Computed values

We ran r2SCAN + SOC on ZrFe6Ga6 (Immm, #71) and found that its upper bound on (BH)_max is 159 kJ/m³ and its spin contribution to the magnetization is 0.90 T.
When Mn5Al (Cmmm, #65) is calculated with r2SCAN + SOC, the upper bound on (BH)_max is 15 kJ/m³ and the spin contribution to the magnetization is 0.28 T.
We ran r2SCAN + SOC on Sc2Fe3Ge4 (Fmmm, #69) and found that its upper bound on (BH)_max is 58 kJ/m³ and its spin contribution to the magnetization is 0.54 T.